{"formula": "Ca2SF2", "sg": "P-3m1, trigonal", "case": "under +4.5% shear between [0001] and [1-100]", "xc": "r²SCAN+D4", "static relative permittivity": 8.6}
{"formula": "Be2Cd2S3Se", "sg": "Amm2, orthorhombic", "xc": "DFT-PBEsol", "static relative permittivity": 9.5}
{"formula": "Al2Se2Te", "sg": "I41md, tetragonal", "case": "under uniaxial strain of -4.5% in the [100] direction, other dimensions fixed", "xc": "DFT-r2SCAN", "static relative permittivity": 7.7}
{"formula": "M'-TaYO4", "sg": "P2/c, monoclinic", "case": "biaxially strained by +2% in the (100) plane", "xc": "DFT-PBEsol", "static relative permittivity": 17.7}
{"formula": "ZnSiO3", "sg": "Amm2, orthorhombic", "xc": "DFT-PBEsol", "static relative permittivity": 6.1}
{"formula": "SnSe2", "sg": "I-42d, tetragonal", "case": "fixed GeSe2 cell", "experiment": "unstrained SnSe2 (P-3m1): static permittivity = 23.2 (in the basal plane, infrared reflectivity)", "xc": "DFT-PBEsol", "remark": "doubtful", "static relative permittivity": 16.5}
{"formula": "Tl3La3S3TeSe2", "sg": "Cm, monoclinic", "case": "under +3.6% shear between [100] and [010]", "xc": "DFT-PBEsol", "static relative permittivity": 21.5}
{"formula": "ScRbTe2", "sg": "P63/mmc, hexagonal", "xc": "r²SCAN+D3(BJ)", "static relative permittivity": 13.4}
{"formula": "BaBi2ZrO6", "sg": "R-3", "case": "at 4.5 GPa", "xc": "DFT-PBEsol", "static relative permittivity": 47.9}
{"formula": "AgCs3F4", "sg": "Immm, orthorhombic", "xc": "DFT-PBEsol", "static relative permittivity": 8.6}
{"formula": "ScBi3As4O16", "sg": "P2", "xc": "DFT-PBEsol", "static relative permittivity": 33.3}
{"formula": "CaSr2BaSe4", "sg": "P2/m, monoclinic", "xc": "r²SCAN+D3(BJ)-ATM", "static relative permittivity": 11.9}